Computed values

| formula | space group | method | volume per atom [Å^3/atom] |
|---|---|---|---|
| CdGa<sub>4</sub>Sb<sub>4</sub>S | R3m, no. 160 | r2SCAN+rVV10 | 27.8 |